Computed values

MgFeP2O7 (P-1)
functional: r2SCAN+U
mean spins with what they induce (Fe): 4 μB

MgTi2FeIr2Ga2 (P-4m2)
functional: r2SCAN
field gradient Vzz (Mg): 0.22 ×10²¹ V/m²
field gradient's asymmetry (Mg): 0.00
quadrupole coupling size (Mg): 1.05 MHz
highest NQR line (Mg): 0.316 MHz
field gradient Vzz (Ti): -1.39 ×10²¹ V/m²
field gradient's asymmetry (Ti): 0.80

SrRh2Cu4 (I4/mmm)
functional: r2SCAN
remark: metallic, and in good metals electrons carry most of the heat
bulk over shear modulus: 2.70
longitudinal sound speed: 4.74 km/s
transverse sound speed: 2.36 km/s
mean sound speed: 2.65 km/s
Debye temperature: 318 K
minimum lattice thermal conductivity: 0.86 W/(m K)

SrCdZnO3 (P21/m)
functional: r2SCAN + SOC
valence spin splitting: 0.00 meV
valence spin splitting coefficient α: 0.00 eV Å
conduction spin splitting: 0.00 meV
conduction spin splitting coefficient α: 0.00 eV Å